Compound & Symmetry & Method & Result \\
\hline
α-NaMnO$_{2}$ & C2/m & PBE0 & calculated band gap 4.6 eV \\
F3 O4 Pb2 Re1 & P1 & r2SCAN+rVV10 & density 7.95 g/cm³; cohesive energy 4.94 eV/atom \\